DFT results

With r²SCAN+rVV10, we obtain for the NiSi (001) (Pnma)/AlInP2 (100) (P-4m2) [zincblende (110)] interface a shortest distance across of 2.21 Å and an interface dipole of -0.545 eV.